Simulation summary

We ran LC-ωPBE-D3(BJ)/SMD//B3LYP-D4 on the aqueous cleavage of the Hf-O bond of HfF3-OHf(OH)3 (a cluster model of HfO2) by F⁻ (3 further explicit waters, etchant at 1 mol/L, a path on which the metal first binds the new group) (remark: this method missed its lab check; the metal has fewer neighbors than in many solids, so may react far more easily than its film; the metal may hold too few waters; ωB97M-V's barriers on metals are below measured ones; forms with a further bridge, which can be much lower, were left out) and found that its Gibbs free energy barrier at 25 °C (largest rise from the reactants or any preceding minimum) is 72.7 kJ mol⁻¹ and its log10 of the pseudo-first-order Eyring rate constant per bond in s⁻¹ at 25 °C and 1 mol/L etchant is 0.1.
We ran DD-r2SCAN on Ga on Al's site next to a vacancy of N in wurtzite AlN (P63mc) (net spin 1 μB at charge +2 and 0 μB at charge +1) (remark: such barriers missed their lab check, and real ones can be far lower) and found that its classical hole capture barrier at charge +1 from the configuration coordinate diagram is 0.03 eV and its Marcus hole-capture barrier, q = +1 is 0.01 eV.
We ran rev-vdW-DF2 on incoming N atom adsorbed on Ir(111) with 7.8 CO per nm² already on the surface (simulation cell of 1.03 nm² in the surface plane) and found that its smallest bond length between N of the adsorbate and Ir of the surface is 1.95 angstrom.
We ran r2SCAN + one-dimensional multiphonon theory with HSE06 coupling on Co incorporated on the Ti sublattice in anatase (titanium(IV) oxide) (spin-polarized, total moment 3 μB at charge state +2 and 2 μB at charge state +1, not the lowest-energy structure but a metastable one at charge state +2) (remark: the same atoms are lower as another defect; from an extrapolated curve; other routes probably dominate; such values missed their lab check badly, and real capture can be far faster) and found that its σ_n(T = 300 K) for direct multiphonon capture of an electron at a defect of charge +2 is 6.7e-24 cm².
We ran ωB97M-V/SMD//B3LYP-D4 on the reaction in which aqueous acid, as H3O⁺, hydrolyzes the Mo–N bond of a MoO2(OH)-NHMoO2OH cluster mimicking an oxidized molybdenum nitride surface (1 M etchant, +3 explicit H2O, hydrolytic cleavage) (remark: this method missed its lab check; includes the metal's uptake of water; the metal may hold too few waters; forms with a further bridge, which can be much lower, were left out) and found that its ΔG(separated reactants → reactant complex) at 25 °C is -17.2 kJ mol⁻¹, its Gibbs energy of activation Δ‡G from separated reactants (molybdenum–nitrogen bond cleavage, T = 25 °C) is 17.4 kJ mol⁻¹ and its Gibbs free energy of the product complex relative to the separated reactants at 25 °C is -59.8 kJ mol⁻¹.
We ran HSE06-D3//r2SCAN+rVV10 on Sn(NMe2)4 adsorbed on bare In0.5Ga0.5As(110) (intact molecule, surface coverage 0.51 nm^-2) (remark: the same calculation in r2SCAN+rVV10 missed its lab check; partly dissociated, with a bond stretched by over 18%; the alloy is an ordered stand-in) and found that its adsorption energy (negative if bound) is -2.42 eV.
We ran DD-r2SCAN on Re incorporated on the Mg sublattice in rocksalt magnesium monoxide (total spin moment of 2 μB in the +3 charge state and 3 μB in the +2 charge state) (remark: such values missed their lab check) and found that its PL FWHM (0 K, electron capture, initial charge +3) is 0.78 eV.
We ran PBEsol ΔSCF on r2SCAN+rVV10 geometries on a surface Hf atom (bonded to 7 O and F; 5.5 Å below the adsorbate-free surface's top heavy atom) beside intact adsorbed AlEt3 on fluorinated m-HfO2(-111) slab with 18.3 F atoms per nm² of surface (surface coverage 0.76 nm⁻²) (remark: its lab check passed, but had no case like this; the surface is metastable, as it has a lower form; partly dissociated, with a bond stretched by over 18%; a bond of the surface opens; less sure for a transition metal in a compound) and found that its E_B(Hf 4f7/2) − E_B(substrate Hf 4f7/2) is 0.04 eV.
We ran r2SCAN+rVV10 on Ca-Hf co-doped wurtzite GaN with 8.33% Ca and 8.33% Hf on the cation sites ((0001) film biaxially strained by 0%, one Ga40Ca4Hf4N48 SQS, P reversal in 48 f.u., lowest path found, path unconstrained) and found that its V‡ per cation site is 24.42 Å^3, its ratio of lattice constants c/a at the transition state is 1.624 and its calculated E_gap (at the transition state) is 2.03 eV.
When Hf_Zn near the a-HfO2/a-InGaZn4O7 interface (4.1 Å into the amorphous InGaZn4O7 from interface 1, at a site bonded to 4 O, Fermi level at the VBM of amorphous InGaZn4O7, against hcp Hf and hcp Zn) is calculated with HISS (remark: one site in one model; a hybrid's energy for a metal is a doubtful reference; not checked against measurements), the ΔH_f (q = +2) is -10.87 eV.
We ran RPBE//rev-vdW-DF2 on the reaction SiHI3* → SiI3* + H* on Si-terminated Mo5Si3(110) (remark: not checked against measurements) and found that its ΔE_rxn (species adsorbed separately) is -0.94 eV.
When an excess Rh atom in non-crystalline GeSe2 (averaged over cells with only the lowest-energy site of each counted) is calculated with DD-PBE0 on r2SCAN geometries (remark: not checked against measurements; a learned potential made the glass; the guest binds to a flaw of the glass in some cells; a charge between them is left out, as it didn't stay on the guest; inside a band), the (+1/+3) defect level above the top of the valence band is -0.42 eV.